Calculated properties

## La,Ce-codoped polar orthorhombic (Pca2_1) Hf0.5Zr0.5O2 with La on 12.5% and Ce on 6.25% of the cation sites and compensating vacancies on 3.12% of the O sites, stress-free, one quasi-random Hf13Zr13La4Ce2O62 cell
hybrid DFT (HSE06) results
remark: not checked against measurements; the polar phase is strongly distorted
computed VBM–CBM gap (counting any defect levels): 3.58 eV

## wurtzite aluminum nitride in P63mc, O(i) defect, charge -1, spin 1/2, about Cs symmetry, nucleus: Al with 4 N at 1.84 to 1.89 Å, 3.68 Å from the atom with the most spin, mean of 2 alike
r2SCAN on HSE06 geometries results
remark: this charge is never the stable one
²⁷Al C_Q: -2.50 MHz
Voronoi spin population of the atom: 0.006 electrons

## gaseous Ti(C5Me5)⁻, anion of: (pentamethylcyclopentadienyl)titanium
ωB97M-V//ωB97X-D3(BJ) results
remark: a ground state's spin is unsure
ground-state multiplicity: 3

## alpha-alumina, C(O)–H(i) complex, charge 0, C1 symmetry, local vibrational mode: the highest of 2, mainly a stretch of C-H
DFT (r2SCAN) results
deuterium isotopic shift Δν in the harmonic approximation (D substituted for the defect H): -843.1 cm⁻¹
H/D wavenumber ratio in the harmonic approximation on deuteration of the defect: 1.365
change in harmonic wavenumber when the defect's carbon-12 atom is replaced by carbon-13: -8.5 cm⁻¹